Simulation summary

Crystal  System  Functional  Remark  Result
low-density a-InGaZnO4 (ρ = 5.53 g/cm³)  O atom (bonded to 1 In, 1 Ga and 1 Zn; 3.95 Å from the defect) at an O vacancy holding one H (charge -1; as H on metal; the missing O was bonded to 3 In and 1 Ga; nearest metals Zn at 1.4 Å, In at 1.8 Å, In at 2.3 Å, Ga at 3.0 Å and Ga at 3.5 Å)  HSE06 on r2SCAN geometries  such values missed their lab check; a learned potential made the glass; metals trap two of the electrons, and in HSE06 such forms are almost never as stable as charge +1; includes a lasting rearrangement of the glass  nuclear quadrupole coupling constant C_Q of ¹⁷O 4.85 MHz
substitutional B at the Si site 5.0 Å below the Ni/Si-terminated NiSi(010) surface  lattice constants ordered b < a < c  rev-vdW-DF2  this method missed its lab check on pure metals  formation energy of substitutional B at the Si site relative to BH3(g) − 3/2 H2(g) and Si(s) 0.13 eV
CH3NC(CH3)(O)NCH3 adsorbate on Ru(0001)  -  rev-vdW-DF2  -  net charge of the adsorbed species by Bader analysis -1.04 e; ΔWF on adsorption, 1.02 nm² per adsorbate -1.13 eV; highest harmonic vibrational frequency of the adsorbate 3053 cm⁻¹
amorphous SiO2 functionalized with Si-CH3 at 4.1 groups per nm²  etch step (*O)3Si(CH3) + HCl(g) → (*O)3SiCl + CH4(g) (HCl replacing CH3), initial d(Si-O) = 1.61, 1.64, 1.66 Å and d(Si-C) = 1.84 Å at the reacting Si, 1.84 Å bond broken, cell area 1.45 nm²  r2SCAN+rVV10  not checked against measurements; one patch of a glass that a learned potential made; one site of one small amorphous model  E_ads of the reactant (negative if bound) -0.37 eV
wurtzite zinc(II) oxide  F replacing O next to Cu replacing Zn, charge +1, Cs symmetry, atom: the defect's F, with 3 Zn and 1 Cu as neighbours  r2SCAN  -  highest single-atom vibrational wavenumber with all other atoms frozen 295 cm⁻¹; ν̃_E (intermediate-stiffness axis, all other atoms fixed) 289 cm⁻¹; lowest principal Einstein frequency of the atom with the rest of the lattice held fixed 198 cm⁻¹
a free-standing (010) film of 6 cation layers cut from polar orthorhombic (Pca21) HfO2  polar axis c, with 2 HCl taken up on each face per 26 Å² cell  r2SCAN+rVV10  not checked against measurements  polar displacement at the film center normalized to the bulk value (along the bulk polar direction) 107 %; magnitude of the in-plane cation off-centering relative to the anions at the slab center 0.307 angstrom; absolute out-of-plane polar displacement of the cations with respect to the anions at mid-film 0.000 angstrom
5-layer stack of MoS2 in AbA BcB CaC AcA BaB stacking  stacking notation starts at the bottom, capitals mark anions  LDA  not checked against measurements  electrostatic potential offset of layer 2 relative to layer 1 (averaged over each layer's atoms, layers labelled from the bottom) -68.4 mV; electrostatic potential offset of layer 3 relative to layer 2 (averaged over each layer's atoms, layers labelled from the bottom) -83.4 mV; electrostatic potential offset of layer 4 relative to layer 3 (averaged over each layer's atoms, layers labelled from the bottom) 0.0 mV; electrostatic potential offset of layer 5 relative to layer 4 (averaged over each layer's atoms, layers labelled from the bottom) 68.8 mV
amorphous Al2O3 with 7.2 OH per nm²  isopropoxodimethylaluminium adsorbed, 1.11 nm² cell  rev-vdW-DF2//r2SCAN+rVV10  not checked against measurements; includes a surface proton's move; one patch of a glass that a learned potential made; the slab has a lower form  adsorption energy for molecular (undissociated) adsorption, negative if favourable -2.31 eV